Calculated properties

We ran RPBE on Pd7Au2Bi(311) surface [C2/m, no. 12] and found that its RPBE adsorption energy of O is 1.69 eV, its ΔE_ads(OH) at the RPBE level is 0.80 eV and its RPBE adsorption energy of O relative to that of OH is 0.89 eV.